YbSi$_{2}$(11$\bar{2}$0) (P6/mmm)/InSe(0001) (P$\bar{6}$m2)
functional: r²SCAN+rVV10
remark: this method failed a lab check: work of separation
ideal work of separation (W$_{sep}$): 0.49 J m-2